Simulation summary

Within r2SCAN+rVV10 shifted to the HSE06 gap, C16H10CdN6S2 (space group P-1, #2) is found to have a n_∞ of 1.96, an ε_inf of 3.83, an index of refraction at 589 nm of 2.05, a long-wavelength birefringence of 0.672, a birefringence Δn at 589 nm of 0.807 and an Abbe number of 13.

CsYI4 (cesium yttrium iodide) (space group C2/c, #15) was studied in r2SCAN+rVV10 shifted to the HSE06 gap, where its n_∞ equals 1.79, its ε_inf equals 3.22, its index of refraction at 589 nm equals 1.85, its long-wavelength birefringence equals 0.018, its birefringence Δn at 589 nm equals 0.023 and its Abbe number equals 18.

Within r2SCAN shifted to the HSE06 gap, Y4N2SeS2 (space group C2/m, #12) is found to have a n_∞ of 2.40, an ε_inf of 5.78, an index of refraction at 589 nm of 2.54, a long-wavelength birefringence of 0.039, a birefringence Δn at 589 nm of 0.058 and a lowest photon energy with direct absorption coefficient α_dir ≥ 1 μm⁻¹ of 3.30 eV.

Within r2SCAN shifted to the HSE06 gap, ZnTiO3 (zinc titanium oxide) (space group Cmc2_1, #36) is found to have a n_∞ of 2.22, an ε_inf of 4.94, an index of refraction at 589 nm of 2.30, a long-wavelength birefringence of 0.067, a birefringence Δn at 589 nm of 0.068 and an Abbe number of 21.

Within r2SCAN shifted to the HSE06 gap, AgAuGa2O4 (silver gold gallium oxide) (space group P-6m2, #187) is found to have a n_∞ of 2.41, an ε_inf of 5.81, an index of refraction at 589 nm of 2.57, a long-wavelength birefringence of 0.256, a birefringence Δn at 589 nm of 0.369 and a lowest photon energy with direct absorption coefficient α_dir ≥ 1 μm⁻¹ of 3.01 eV.

SrEuCu2Se2F2 (space group P4mm, #99) was studied in r2SCAN shifted to the HSE06 gap, where its n_∞ equals 2.29, its ε_inf equals 5.25, its index of refraction at 589 nm equals 2.43, its long-wavelength birefringence equals 0.124, its birefringence Δn at 589 nm equals 0.178 and its lowest photon energy with direct absorption coefficient α_dir ≥ 1 μm⁻¹ equals 2.64 eV.

Zn4MnOS4 (space group Cm) was studied in r2SCAN shifted to the HSE06 gap, where its n_∞ equals 2.29, its ε_inf equals 5.24, its index of refraction at 589 nm equals 2.41, its long-wavelength birefringence equals 0.023, its birefringence Δn at 589 nm equals 0.033 and its lowest photon energy with direct absorption coefficient α_dir ≥ 1 μm⁻¹ equals 2.67 eV.

Within r2SCAN shifted to the HSE06 gap, TbErCF2 (space group P3m1, #156) is found to have a n_∞ of 2.49, an ε_inf of 6.18, an index of refraction at 589 nm of 3.22, a long-wavelength birefringence of 0.255, a birefringence Δn at 589 nm of 0.992 and a lowest photon energy with direct absorption coefficient α_dir ≥ 1 μm⁻¹ of 2.10 eV.

KNa2PSe4 (space group P-42_1c, #114) was studied in r2SCAN+rVV10 shifted to the HSE06 gap, where its n_∞ equals 2.17, its ε_inf equals 4.73, its index of refraction at 589 nm equals 2.28, its long-wavelength birefringence equals 0.040, its birefringence Δn at 589 nm equals 0.047 and its lowest photon energy with direct absorption coefficient α_dir ≥ 1 μm⁻¹ equals 3.21 eV.

CsBeAuS2 (cesium beryllium gold sulfide) (space group Cmme, #67) was studied in r2SCAN+rVV10 shifted to the HSE06 gap, where its n_∞ equals 2.38, its ε_inf equals 5.68, its index of refraction at 589 nm equals 2.83, its long-wavelength birefringence equals 0.460, its birefringence Δn at 589 nm equals 1.327 and its lowest photon energy with direct absorption coefficient α_dir ≥ 1 μm⁻¹ equals 2.03 eV.

Within r2SCAN+rVV10 shifted to the HSE06 gap, TlGdZnSe3 (thallium gadolinium zinc selenide) (space group Cmcm, #63) is found to have a n_∞ of 2.64, an ε_inf of 6.99, an index of refraction at 589 nm of 2.86, a long-wavelength birefringence of 0.063, a birefringence Δn at 589 nm of 0.076 and a lowest photon energy with direct absorption coefficient α_dir ≥ 1 μm⁻¹ of 2.80 eV.

Within r2SCAN+rVV10 shifted to the HSE06 gap, TlSmTe2 (space group R-3m) is found to have a n_∞ of 2.99, an ε_inf of 8.96, an index of refraction at 589 nm of 3.50, a long-wavelength birefringence of 0.038, a birefringence Δn at 589 nm of 0.033 and a lowest photon energy with direct absorption coefficient α_dir ≥ 1 μm⁻¹ of 2.28 eV.

LaAuO3 (lanthanum gold oxide) (space group P2_1/m, #11) was studied in r2SCAN shifted to the HSE06 gap, where its n_∞ equals 2.18, its ε_inf equals 4.74, its index of refraction at 589 nm equals 2.25, its long-wavelength birefringence equals 0.221, its birefringence Δn at 589 nm equals 0.260 and its Abbe number equals 21.

Within r2SCAN+rVV10 shifted to the HSE06 gap, RbPdPSe4 (space group I4/mcm, #140) is found to have a n_∞ of 2.27, an ε_inf of 5.14, an index of refraction at 589 nm of 2.46, a long-wavelength birefringence of 0.505, a birefringence Δn at 589 nm of 0.699 and a lowest photon energy with direct absorption coefficient α_dir ≥ 1 μm⁻¹ of 2.83 eV.

MnScGaS4 (manganese scandium gallium sulfide) (space group Pnma, #62) was studied in r2SCAN shifted to the HSE06 gap, where its n_∞ equals 2.49, its ε_inf equals 6.22, its index of refraction at 589 nm equals 2.69, its long-wavelength birefringence equals 0.083, its birefringence Δn at 589 nm equals 0.124 and its lowest photon energy with direct absorption coefficient α_dir ≥ 1 μm⁻¹ equals 2.56 eV.

Within r2SCAN shifted to the HSE06 gap, BaSnTeO6 (space group P312, #149) is found to have a n_∞ of 1.78, an ε_inf of 3.18, an index of refraction at 589 nm of 1.81, a long-wavelength birefringence of 0.027, a birefringence Δn at 589 nm of 0.029 and an Abbe number of 44.

Within r2SCAN+rVV10 shifted to the HSE06 gap, Ba3P2S8 (space group R-3m, #166) is found to have a n_∞ of 2.28, an ε_inf of 5.22, an index of refraction at 589 nm of 2.39, a long-wavelength birefringence of 0.027, a birefringence Δn at 589 nm of 0.037 and a lowest photon energy with direct absorption coefficient α_dir ≥ 1 μm⁻¹ of 3.19 eV.

AcUZrO6 (actinium uranium zirconium oxide) (space group P-31c, #163) was studied in r2SCAN+U shifted to the HSE06 gap, where its n_∞ equals 1.97, its ε_inf equals 3.87, its index of refraction at 589 nm equals 2.00, its long-wavelength birefringence equals 0.127, its birefringence Δn at 589 nm equals 0.139 and its Abbe number equals 37.

PdAuF6 (palladium gold fluoride) (space group P-1, #2) was studied in r2SCAN shifted to the HSE06 gap, where its n_∞ equals 2.28, its ε_inf equals 5.20, its index of refraction at 589 nm equals 2.91, its long-wavelength birefringence equals 0.462, its birefringence Δn at 589 nm equals 1.245 and its lowest photon energy with direct absorption coefficient α_dir ≥ 1 μm⁻¹ equals 2.24 eV.

SrGdCuTe2S (space group Cmcm, #63) was studied in r2SCAN+rVV10 shifted to the HSE06 gap, where its n_∞ equals 2.82, its ε_inf equals 7.98, its index of refraction at 589 nm equals 3.12, its long-wavelength birefringence equals 0.088, its birefringence Δn at 589 nm equals 0.333 and its lowest photon energy with direct absorption coefficient α_dir ≥ 1 μm⁻¹ equals 1.72 eV.

Within r2SCAN shifted to the HSE06 gap, Ag2ZnSiO4 (space group I-4, #82) is found to have a n_∞ of 1.92, an ε_inf of 3.69, an index of refraction at 589 nm of 1.99, a long-wavelength birefringence of 0.017, a birefringence Δn at 589 nm of 0.027 and a lowest photon energy with direct absorption coefficient α_dir ≥ 1 μm⁻¹ of 2.60 eV.

KInPaCl6 (space group P-31c) was studied in r2SCAN+rVV10 shifted to the HSE06 gap, where its n_∞ equals 1.71, its ε_inf equals 2.91, its index of refraction at 589 nm equals 1.74, its long-wavelength birefringence equals 0.027, its birefringence Δn at 589 nm equals 0.028 and its Abbe number equals 34.

Within r2SCAN shifted to the HSE06 gap, Na2Ca3US6 (sodium calcium uranium sulfide) (space group C2/m, #12) is found to have a n_∞ of 2.08, an ε_inf of 4.34, an index of refraction at 589 nm of 2.15, a long-wavelength birefringence of 0.046, a birefringence Δn at 589 nm of 0.056 and an Abbe number of 21.

Cs2AgErCl6 (cesium silver erbium chloride) (space group Fm-3m, #225) was studied in r2SCAN+rVV10 shifted to the HSE06 gap (remark: 4f levels left out), where its n_∞ equals 1.75, its ε_inf equals 3.05, its index of refraction at 589 nm equals 1.77, its Abbe number equals 43, its lowest photon energy with direct absorption coefficient α_dir ≥ 1 μm⁻¹ equals 5.87 eV and its calculated onset energy in excess of the band gap E_g equals 0.55 eV.

C12H8AgN3O3S (space group P-1, #2) was studied in r2SCAN+rVV10 shifted to the HSE06 gap, where its n_∞ equals 1.93, its ε_inf equals 3.74, its index of refraction at 589 nm equals 2.01, its long-wavelength birefringence equals 0.479, its birefringence Δn at 589 nm equals 0.574 and its Abbe number equals 14.

Within r2SCAN shifted to the HSE06 gap, Sr2ScUS6 (strontium scandium uranium sulfide) (space group P2_1/c, #14) is found to have a n_∞ of 2.44, an ε_inf of 5.97, an index of refraction at 589 nm of 2.63, a long-wavelength birefringence of 0.025, a birefringence Δn at 589 nm of 0.033 and a lowest photon energy with direct absorption coefficient α_dir ≥ 1 μm⁻¹ of 3.04 eV.

C20H28CuNa2O26 (space group C2/m, #12) was studied in r2SCAN+rVV10 shifted to the HSE06 gap, where its n_∞ equals 1.61, its ε_inf equals 2.61, its index of refraction at 589 nm equals 1.64, its long-wavelength birefringence equals 0.281, its birefringence Δn at 589 nm equals 0.299 and its Abbe number equals 38.

VOF2 (space group P21/c) was studied in r2SCAN+U shifted to the HSE06 gap, where its n_∞ equals 1.79, its ε_inf equals 3.21, its index of refraction at 589 nm equals 1.83, its long-wavelength birefringence equals 0.469, its birefringence Δn at 589 nm equals 0.508 and its Abbe number equals 31.

Within r2SCAN+rVV10 shifted to the HSE06 gap, C16H24N2NiO10S2 (space group P-1, #2) is found to have a n_∞ of 1.77, an ε_inf of 3.12, an index of refraction at 589 nm of 1.82, a long-wavelength birefringence of 0.396, a birefringence Δn at 589 nm of 0.456 and an Abbe number of 19.

Rb2HfBrCl5 (space group I4mm) was studied in r2SCAN+rVV10 shifted to the HSE06 gap, where its n_∞ equals 1.78, its ε_inf equals 3.17, its index of refraction at 589 nm equals 1.81, its long-wavelength birefringence equals 0.017, its birefringence Δn at 589 nm equals 0.021 and its Abbe number equals 31.

Within r2SCAN shifted to the HSE06 gap, BaSrZrO4 (barium strontium zirconium oxide) (space group I4mm, #107) is found to have a n_∞ of 1.95, an ε_inf of 3.79, an index of refraction at 589 nm of 1.98, a long-wavelength birefringence of 0.046, a birefringence Δn at 589 nm of 0.049 and an Abbe number of 37.

Within r2SCAN shifted to the HSE06 gap, KCd2GaO4 (potassium cadmium gallium oxide) (space group I-42m, #121) is found to have a n_∞ of 1.94, an ε_inf of 3.76, an index of refraction at 589 nm of 2.04, a long-wavelength birefringence of 0.068, a birefringence Δn at 589 nm of 0.032 and a lowest photon energy with direct absorption coefficient α_dir ≥ 1 μm⁻¹ of 2.44 eV.